First-principles data

Task: estimate the r2SCAN meta-GGA result for interstitial F in PtAl2 (Fm-3m) (most stable site, F next to 2 Al, host Pt displaced off the lattice sites, F taken from HF with release of H2) (remark: not checked against measurements; the lowest interstitial has a host atom off its site, which may take a high barrier to reach; in the undisturbed crystal it would dissolve less, bind to vacancies more strongly and perhaps move faster).
Answer: solution energy E_sol excluding zero-point energy 0.42 eV and solution energy E_sol including zero-point energy 0.35 eV

Q: What does ωB97X-D3(BJ) give for the saddle point for the gas-phase Si(CH₃)₄ + GeH₄ → SiH(CH₃)₃ + GeH₃CH₃ ligand-exchange reaction (on the singlet potential energy surface)?
A: The length of the Si-C bond being cleaved is 2.37 angstrom, the Si-C Mayer bond order (breaking bond) is 0.45, the length of the Ge-H bond being cleaved is 1.68 angstrom, the Ge-H Mayer bond order (breaking bond) is 0.43, the distance between the Si and H atoms of the bond being made is 1.63 angstrom and the MBO(Si···H) for the bond being formed is 0.45.

Task: estimate the r²SCAN on HSE06 geometries result for the complex formed by a F interstitial defect and Ge replacing Zr in baddeleyite (O₂Zr) (charge 0, spin 1/2, about C1 symmetry, nucleus: Ge with 4 O at 1.80 to 1.83 Å, part of the defect, 3.57 Å from the atom with the most spin) (remark: a lower, rearranged state exists; the isotropic part lacks core polarization).
Answer: isotropic ⁷³Ge hyperfine constant 0.16 MHz and b(⁷³Ge) (hyperfine tensor with A∥ = a + 2b) -0.04 MHz

Task: estimate the LC-ωPBE-D3(BJ)/SMD//B3LYP-D4 result for the aqueous cleavage of the Si-O bond of Si(OSiH3)(OH)2-OSiH3 (a cluster model of SiO2) by OH⁻ (no further explicit waters, etchant at 1 mol/L, associative path) (remark: this method missed its lab check; with so few waters the separated reactants lie too high, so the etchant seems too reactive).
Answer: ΔG_RC relative to isolated reactants (T = 25 °C) -52.8 kJ/mol, Gibbs free energy of the first transition state (Si-O bond formation and H transfer) relative to the separated reactants at 25 °C 8.5 kJ/mol, G(adduct intermediate) − G(separated reactants) at 25 °C -45.9 kJ/mol, G_rel(TS2) at 25 °C (Si–O bond rupture, isolated reactants = 0) -17.3 kJ/mol and product-complex free energy at 25 °C, referenced to the free reactants -45.0 kJ/mol